{"formula": "amorphous oxide with a metal composition of In:Ga:Zn = 1:2:1", "case": "In atom (bonded to 6 O; 3.02 Å from the defect) at an O vacancy holding two H (charge +2; as one H on metal and a hydroxyl; the missing O was bonded to 1 Ga and 3 Zn; nearest metals Zn at 1.8 Å, Zn at 1.9 Å, Zn at 2.1 Å, Ga at 2.4 Å and In at 3.4 Å)", "xc": "DFT (r2SCAN)", "remark": "not checked against measurements; a learned potential made the glass; without the cell's charged background, about 0.2 eV higher per unit of positive charge; with the core hole its sign may differ", "initial-state chemical shift of the In 1s binding energy from its mean in the defect-free film [eV]": -0.04, "In 1s BE shift (initial state only, same atom, defective minus pristine) [eV]": 0.47}
{"formula": "single Rh atom on free-standing graphene with an O-doped divacancy (4 rim C atoms replaced by O)", "case": "where it lands", "xc": "r2SCAN+rVV10", "remark": "this method missed its lab check", "vertical distance from the sheet midplane [angstrom]": 1.83}
{"formula": "TaSi2", "sg": "P6_222", "case": "Ti dopant on a Ta site, rich limits set by the pure elements or spontaneous vacancies, ignoring other compounds", "xc": "optB86b-vdW on r2SCAN geometries", "remark": "not checked against measurements", "E_sol(Ti), Ta-rich, μ_Ti = E_bulk(Ti) [eV]": -0.44, "E_sol(Ti), Si-rich, μ_Ti = E_bulk(Ti) [eV]": -1.80}
{"formula": "Mo deposition on an Mo(110) substrate by thermal ALD with sequential exposures to Mo(C6H6)(CO)3 and then N2O", "case": "doses: 10 Pa for 2 s then 100 Pa for 10 s, with 5 s purges", "xc": "a mean-field microkinetic model on optB88-vdW//rev-vdW-DF2 (worse than guessing on published processes)", "remark": "this model missed its lab check; the model has no sink for the precursor's carbon, so any that stays limits growth; saturation is unsure, as dense layers rebuild the surface; no growth of Mo, with solid MoO2 favoured; that may be false, as this functional puts deposition too far uphill; the lack of growth may be false, as a ligand can't leave in the model", "net Mo GPC at 100 °C [atoms/nm²]": 0.00, "net Mo GPC at 200 °C [atoms/nm²]": 0.00}
{"formula": "isolated neutral Te–Lu diatomic system", "case": "lowest electronic state found, relative to the separate atoms", "xc": "scalar-relativistic LDA", "remark": "not checked against measurements", "interaction energy ΔE_int at 1.5 Å [eV]": 34.45, "interaction energy ΔE_int at 1.6 Å [eV]": 22.26, "interaction energy ΔE_int at 1.8 Å [eV]": 7.498, "interaction energy ΔE_int at 2 Å [eV]": 0.190, "interaction energy ΔE_int at 2.2 Å [eV]": -3.252, "interaction energy ΔE_int at 2.4 Å [eV]": -4.622}
{"formula": "(110)-stacked superlattice of perovskite-structured SrTiO3 and LaAlO3", "case": "3 and 1 cation planes in turn, stress-free, space group P21/m, pseudocubic axes a ≤ b, single domain at 0 K and fixed strain", "xc": "DFT (LDA)", "remark": "the same calculation in r2SCAN+rVV10 missed its lab check; omits the quantum motion that keeps real SrTiO3 non-polar", "isotropic average of the static dielectric tensor": 85.1, "out-of-plane static relative permittivity": 77.6, "a-axis static dielectric constant": 72.0, "static relative permittivity along the b axis": 68.4, "static dielectric constant along c": 115}
{"formula": "Ir", "sg": "Fm-3m", "case": "CTB on (111), under 3% tensile strain along the plane's normal, counting the work against that constant stress", "xc": "PBEsol on r2SCAN geometries", "remark": "not checked against measurements", "planar fault energy [mJ/m²]": 165}
{"formula": "clean (001) surface of C54-TiSi2", "case": "(dimethylamino)trimethylsilane adsorbed, 1.57 nm² cell, gas at 10 Pa", "xc": "transition-state theory on optB88-vdW//r2SCAN+rVV10", "remark": "not checked against measurements; includes a rearrangement of the surface; the slab has a lower form", "log10 of the equilibrium fractional coverage by the intact molecule at 250 °C, ignoring reactions": -4.0}
{"formula": "gas-phase dissociative electron attachment e⁻ + Ni(MeCp)(OH) → Ni(MeCp)⁻ + OH", "xc": "B2GP-PLYP-D3(BJ)//ωB97X-D3(BJ)", "remark": "not checked against measurements; a ground state's spin is unsure", "thermochemical threshold Eth(0 K) [eV]": 2.87}
{"formula": "gaseous PbMe4", "case": "name: tetramethyllead", "xc": "PBE0-D3(BJ)//ωB97X-D3(BJ)", "remark": "not checked against measurements; the ion is at best metastable", "electron affinity E(optimized neutral) − E(optimized anion) [eV]": -0.31, "vertical detachment energy of the anion [eV]": 0.98}
{"formula": "gas-phase dissociative electron attachment e⁻ + BCl(OH)2 → BCl(OH)⁻ (as loosely held pieces) + OH", "xc": "ωB97M-V//ωB97X-D3(BJ)", "remark": "not checked against measurements", "thermochemical threshold Eth(0 K) [eV]": 4.26}
{"formula": "shorted metal-ferroelectric-metal structure of Pca2_1 HfO2(001) with W(110) as top and bottom electrodes", "case": "6 cation planes thick, bcc W strained to fit the film, abrupt single-domain model, polarization counted from cubic fluorite", "xc": "RPBE on r2SCAN+rVV10 geometries", "remark": "the same calculation in r2SCAN+rVV10 missed its lab check; the film is so thin that its interfaces distort its middle; includes any change in the interface's bonding", "n-type Schottky barrier for P away from the electrode relative to P toward it [eV]": -0.25}